Within DFT-PBE, a (0001) slab of TiGe (P6₃/mmc, no. 194) (slab thickness = 15.2 Å) is found to have a surface energy of 1.22 J/m2.